DFT results

AgBaAsSe$_{3}$ in C2/m, No. 12
functional: r²SCAN+rVV10
E(VB) − E(VB−1): 0.55 eV

CoFe$_{14}$Si in Cmmm, No. 65
functional: r2SCAN
resistivity–mean free path product along the worst axis: 14.1 ×10⁻¹⁶ Ω m²
current spin polarization: 64 %